InGaNSb (Pm, No. 6), lattice parameters set to InGaNAs values by DFT (PBEsol) => average distance from each atom to its closest neighbor 2.116 Å, average distance from the Sb site to its 4 nearest neighbors 2.662 Å
Pt3Pd (I4/mmm, No. 139), +3% equibiaxial strain in (001), other strain components zero by DFT (r2SCAN) => average distance from each atom to its closest neighbor 2.817 Å, shortest Pd–X distance (X in the first shell) 2.817 Å, longest Pd–X distance (X = first-shell neighbor) 2.868 Å
Au4SnSiBi4 (Pm, No. 6), +1.5% equibiaxial strain in (001), other strain components zero by DFT (PBEsol) => average distance from each atom to its closest neighbor 2.708 Å, shortest Si–X distance (X in the first shell) 2.408 Å, longest Si–X distance (X = first-shell neighbor) 2.517 Å
PdAg2 (P-3m1, No. 164), lattice parameters set to PdZn2 values by DFT (r2SCAN) => average distance from each atom to its closest neighbor 2.641 Å, average distance from the Ag site to its 12 nearest neighbors 2.741 Å